Computed values

compound	system	method	remark	mean Bader charge of O bound to 4 cations (at the surface) [e]
free-standing (111)-cut slab of CaF₂-type CeO₂ (Fm-3m) containing 5 cation planes	adsorbate density 3 NH₃/51 Å² on each face	r²SCAN+rVV10	not checked against measurements	-1.18